Calculated properties

Task: estimate the MACE-MPA-0 (machine-learned potential) result for TaNbRu5Co (space group Immm) (+3% uniaxial strain along [100]).
Answer: energy relative to the unstrained structure 10.09 meV atom⁻¹ and uniaxial tensile stress (negative in compression) 7.160 GPa